Calculated properties

gaseous V(NtBu)I3⁺ (doublet, cation of: (tert-butylimido)triiodovanadium) was studied in ωB97X-D3(BJ), where its distance between the vanadium and nitrogen atoms equals 1.564 Å, its shortest distance from the central vanadium atom to a ligand iodine atom equals 2.432 Å, its longest V(center)–I(ligand) distance equals 2.535 Å, its smallest iodine–vanadium–iodine angle equals 79 degrees, its largest iodine–vanadium–iodine bond angle equals 125 degrees and its angle between the V–I and V–N bonds equals 108 degrees.